Computed values

Within r2SCAN+rVV10, Sn2SbTe2 (R3m) is found to have a bulk modulus B of 35 GPa.
Al3BS6 (No. 173) was studied in r2SCAN, where its cell volume per atom equals 23.0 Å³/atom.
Within phonons alone in r2SCAN, at 300 K, Ti3NbN4 (No. 221) is found to have an electron mean free path λ at room temperature (r2SCAN, with any SOC correction) of 2.3 nm and a resistivity due to electron-phonon scattering at room temperature of 25.77 μΩ-cm.
Ca2Y3Se4I2 (No. 164) was studied in r2SCAN+rVV10, where its lowest plasma energy Ep over electric-field directions equals 0.20 eV, its intermediate-to-maximum principal plasma frequency ratio equals 1, its fraction of incident solar radiation absorbed by a flat surface equals 49 %, its visible light transmission (VLT) at 200 nm film thickness equals 15 %, its plasmonic quality factor −ε1/ε2 at 555 nm equals 0.00 and its reflectivity at 555 nm equals 4 %.
PaOs2 (No. 227) was studied in r2SCAN, where its current spin polarisation (positive for majority spin) equals 0.00 %, its minimum plasma energy ħω_p over all directions equals 3.80 eV, its largest principal plasma frequency equals 3.80 eV, its ρλ product equals 8.5 10⁻¹⁶ Ω m², its best-axis resistivity scaling figure of merit ρ0 × λ equals 8.5 10⁻¹⁶ Ω m² and its resistivity scaling figure of merit ρ0 × λ (worst axis) equals 8.5 10⁻¹⁶ Ω m².
Within r2SCAN, MgMoO4 (No. 216) (remark: without LO-TO splitting) is found to have a highest Γ-point phonon frequency of 1013 cm⁻¹.
BaTa2Se4 (No. 57) (temperature: 600, bands: hse06, carriers: holes, doping: 19) was studied in r2SCAN's bands fitted to HSE06's (with spin-orbit coupling), where its energy gap Eg of the band structure used, at the HSE06+SOC level equals 0.79 eV.
Within r2SCAN+rVV10, the V2WO8 (001) surface (No. 59) is found to have an E_vac − E_VBM of 8.64 eV.